Calculated properties

r2SCAN+rVV10 run on WBa3N3 in P63/m finished: ΔH_f = -0.98 eV atom⁻¹
r²SCAN run on CuCoCa2N in P4/mmm finished: V/N = 17.5 Å³/atom
r²SCAN run on Al4PtPd3Ca2 in P-4m2 finished: ΔH_f = -0.87 eV atom⁻¹
r²SCAN run on V2LaGe2 in I4/mmm finished: theoretical band-gap energy = 0.00 eV
r²SCAN run on GaTi6Ge in P-6m2 finished: wavelength of the reflectance dip = 660 nm, reflectance R(λ_dip) = 53 %
r²SCAN run on AlZn2AuCa in Imm2 finished: single-crystal elastic constant C11 = 81.7 GPa, single-crystal elastic constant C12 = 58.3 GPa, single-crystal elastic constant C13 = 74.8 GPa, single-crystal elastic constant C22 = 89.1 GPa, single-crystal elastic constant C23 = 63.3 GPa, single-crystal elastic constant C33 = 112 GPa
r2SCAN+U run on Zr2FeNaF11 in C2/m finished: density of states effective mass for electrons = 9.8 mₑ, 300 K effective density of conduction-band states N_C = 7.8e+20 cm^-3, energy separation to the next conduction band of the same spin = 0.01 eV, valence-band density-of-states effective mass = 26 mₑ, N_V (300 K) = 3.4e+21 cm^-3, E(VB) − E(VB−1) in the spin channel of the valence-band maximum = 2.03 eV
r²SCAN run on PtIr2Mg8 in Immm finished: ΔH_f = -0.43 eV atom⁻¹
r2SCAN+rVV10 run on Np3Ag2NaS8 in R3m finished: d_NN(Ag–S) = 2.55 Å, d_NN(Na–S) = 2.64 Å, d_NN(Np–S) = 2.67 Å
r²SCAN run on Sn4Ag3CuSr2 in P-4m2 finished: theoretical band-gap energy = 0.00 eV
r²SCAN run on InCu4La2Ge3 in P-4m2 finished: unscreened intraband plasma energy = 4.60 eV, lowest principal unscreened plasma frequency = 3.56 eV, lowest-energy plasmon = 13.82 eV, fraction of incident sunlight absorbed by an opaque specimen = 44 %, light transmittance τ_v of a 10 nm layer = 26 %, width of the hyperbolic frequency range = 0.00 eV
r²SCAN run on Nb5Ba16N19 in P-1 finished: d_NN(Nb–N) = 1.92 Å, d_NN(Ba–N) = 2.58 Å
r2SCAN+rVV10 run on CaNaCs2Br5 in Cmc21 finished: theoretical band-gap energy = 4.71 eV
r²SCAN run on PdZrMg2 in Cmcm finished: real part of the relative permittivity at 633 nm = -9.5, imaginary relative permittivity (2nk) at 633 nm = 19
r²SCAN run on GaNi6Ge in Fm-3m finished: shear modulus μ = 99.4 GPa, Young modulus = 257 GPa, Poisson's ratio ν = 0.29, mass per unit volume = 9.29 g/cm³, incompressibility K = 209 GPa, universal anisotropic index = 0.40
r2SCAN+rVV10 run on La4PTe3 in Cmmm finished: average net Bader charge per La atom = 1.54 e, average net Bader charge per P atom = -1.96 e, average net Bader charge per Te atom = -1.40 e
r²SCAN run on ordered Zr0.5Ti2.5N2 in C2/m finished: shear modulus μ = 121 GPa, Young modulus = 305 GPa, Poisson's ratio ν = 0.26, mass per unit volume = 5.39 g/cm³, incompressibility K = 212 GPa, universal anisotropic index = 0.29
r²SCAN run on PuPdLi4O6 in C2 finished: V/N = 10.1 Å³/atom
r²SCAN run on GaZn2Ag in Imm2 finished: ΔH_f = 0.05 eV atom⁻¹
r²SCAN run on ZnAgLaF6 in P42nm finished: 3d-projected electron count per Zn site in the occupied bands = 10, Zn 3d-band center vs. VBM (occupied states) = -4.16 eV, 2p-projected electron count per F site in the occupied bands = 5.6, F 2p-band center vs. VBM (occupied states) = -3.83 eV
r2SCAN with spin–orbit coupling run on BaAuO2 in C2/m finished: spin splitting of the valence band = 0.00 meV, coefficient α of the SOC-induced valence-band spin splitting = 0.00 eV Å, magnitude of the conduction-band spin splitting = 0.00 meV, spin-splitting parameter α of the conduction band = 0.00 eV Å
r²SCAN run on InGdF6 in Fm-3m finished: V/N = 19.8 Å³/atom
r²SCAN run on PuTh2Sr3N6 in C2/m finished: density of states effective mass for electrons = 1.9 mₑ, 300 K effective density of conduction-band states N_C = 6.7e+19 cm^-3, energy separation to the next conduction band of the same spin = 0.10 eV, exchange splitting between the conduction band minima of the two spin channels = 0.16 eV, effective hole mass = 0.87 mₑ, valence-band density-of-states effective mass = 1.3 mₑ
r²SCAN run on In4PdMg5 in P4/mmm finished: shear modulus μ = 17.5 GPa, Young modulus = 47.4 GPa, Poisson's ratio ν = 0.35, mass per unit volume = 5.38 g/cm³, incompressibility K = 53.2 GPa, universal anisotropic index = 0.93